At the r²SCAN level, AlBNP (P3m1) shows a computed direct gap E_g,dir of 1.564 eV.
According to PBE, CsCrP2Se7 (C2) has a total magnetic moment per atom of 0.27 μB per atom.